formula & symmetry & method & elastic modulus C$_{44}$ [GPa] & Hill-averaged Poisson ratio & longitudinal sound velocity v$_l$ (polycrystalline) [km/s] & speed of sound (shear waves, polycrystal) [km/s] & θ$_D$ from the mean sound velocity [K] \\
\hline
Nb2Rh2TlSb & I-42d & PET-OMAD-S (machine-learned potential) & 56.71 & 0.336 & 4.776 & 2.374 & 295.4 \\
CsBaTeF & P4/nmm & PET-MAD-S 1.6+D3(BJ) (machine-learned potential) & 12.63 & 0.280 & 2.930 & 1.621 & 166.3 \\